Computed values

At the r²SCAN level, Ca5Ni9P7 [P-6] shows a reflectance at 450 nm of 41 %, a reflectance at 550 nm of 45 %, a reflectance at 633 nm of 43 % and a reflectance at 650 nm of 43 %.
According to r²SCAN+rVV10, AgPoBr4 [Cccm] has a reflectance at 450 nm of 22 %, a reflectance at 550 nm of 38 %, a reflectance at 633 nm of 53 % and a reflectance at 650 nm of 55 %.
According to r²SCAN, Ni7InAs2 [I4/mmm] has a reflectance at 450 nm of 47 %, a reflectance at 550 nm of 59 %, a reflectance at 633 nm of 62 % and a reflectance at 650 nm of 63 %.
According to r²SCAN, FeNi2Zn [I4/mmm] has a reflectance at 450 nm of 65 %, a reflectance at 550 nm of 63 %, a reflectance at 633 nm of 61 % and a reflectance at 650 nm of 60 %.
According to r²SCAN, AgGaAl5 [P4/mmm] has a reflectance at 450 nm of 83 %, a reflectance at 550 nm of 82 %, a reflectance at 633 nm of 80 % and a reflectance at 650 nm of 80 %.
According to r²SCAN, Ni2GaSi [P4/mmm] has a reflectance at 450 nm of 47 %, a reflectance at 550 nm of 54 %, a reflectance at 633 nm of 55 % and a reflectance at 650 nm of 55 %.
According to r²SCAN, La4IrAu [P2_1/m] has a reflectance at 450 nm of 42 %, a reflectance at 550 nm of 59 %, a reflectance at 633 nm of 64 % and a reflectance at 650 nm of 65 %.
According to r²SCAN, LaPd5Ga2 [Immm] has a reflectance at 450 nm of 59 %, a reflectance at 550 nm of 59 %, a reflectance at 633 nm of 58 % and a reflectance at 650 nm of 58 %.
According to r²SCAN, Ca2MgBiN [P4/mmm] has a reflectance at 450 nm of 37 %, a reflectance at 550 nm of 33 %, a reflectance at 633 nm of 31 % and a reflectance at 650 nm of 31 %.
According to r²SCAN, FeB [I41/amd] has a reflectance at 450 nm of 47 %, a reflectance at 550 nm of 48 %, a reflectance at 633 nm of 48 % and a reflectance at 650 nm of 48 %.
According to r²SCAN, YHfZn17 [R3m] has a reflectance at 450 nm of 63 %, a reflectance at 550 nm of 59 %, a reflectance at 633 nm of 59 % and a reflectance at 650 nm of 59 %.
At the r²SCAN level, BaAgZn [P6_3/mmc] shows a reflectance at 450 nm of 62 %, a reflectance at 550 nm of 66 %, a reflectance at 633 nm of 69 % and a reflectance at 650 nm of 69 %.
According to r²SCAN, Mg2Ag3Sn2 [Immm] has a reflectance at 450 nm of 64 %, a reflectance at 550 nm of 56 %, a reflectance at 633 nm of 60 % and a reflectance at 650 nm of 63 %.
According to r²SCAN, La6CS5 [C2/m] has a reflectance at 450 nm of 16 %, a reflectance at 550 nm of 14 %, a reflectance at 633 nm of 18 % and a reflectance at 650 nm of 19 %.
At the r²SCAN level, PdAu2Zn2 [R-3m] shows a reflectance at 450 nm of 47 %, a reflectance at 550 nm of 73 %, a reflectance at 633 nm of 77 % and a reflectance at 650 nm of 77 %.
According to r²SCAN, BaLa2Cu6 [P6/mmm] has a reflectance at 450 nm of 49 %, a reflectance at 550 nm of 45 %, a reflectance at 633 nm of 64 % and a reflectance at 650 nm of 66 %.